First-principles data

Crystal & Symmetry & System & Theory & Remark & Result \\
\hline
initially bare (110) surface of rutile TiO2 after exchanging 3.5 oxygen atoms per square nanometer for 2 bromine atoms apiece & - & reaction O(surface) + 2 HBr(g) → 2 Br(surface) + H2O(g), 1.15 nm² cell & HSE06//r²SCAN+rVV10 & not checked against measurements; sensitive to the slab's thickness & average ΔE of reaction over the coverage range from zero to the present coverage -0.39 eV; incremental reaction energy, averaged from 2.6 per nm² up to this coverage 0.32 eV \\
amorphous InGaZnO4 (cooled at 270 K/ps) & - & In atom (with a share of the trapped electrons; neighbours O at 2.08, 2.13, 2.21 and 2.30 Å; nearest metal Zn at 2.96 Å; 1.92 Å from the defect) at an O vacancy (charge 0; the missing O was bonded to 2 In and 2 Zn; nearest metals Zn at 1.7 Å, In at 1.9 Å, In at 2.1 Å, Zn at 2.6 Å and Zn at 3.2 Å) & LAK ΔSCF on r²SCAN geometries & not checked against measurements; a learned potential made the glass & indium 3d core-level binding energy minus its mean value in the film without defects -0.23 eV \\
Cl-modified H-Si(111) (originally one H on each top Si, 5.2 Cl/nm² in place of H) & - & recoil ejection of Cl from the surface, kick along the outward normal to the Cl atom, which has 1 Cl-Si bond to the surface and is outermost, 1.15 nm² cell at 0 K & r2SCAN & - & bond length d_Cl–Si to the substrate before the impulse 2.07 angstrom; Bader charge on the kicked Cl atom before the kick -0.74 e \\
β-gallium(III) oxide & C2/m & C_{i}, net spin 0 μB at charge +2 and 1 μB at charge +1 & HISS & one charge is never the lowest (negative U); the host also self-traps holes; such values missed their lab check & vertical optical emission energy, defect to valence band, charge +1 before capture 2.83 eV \\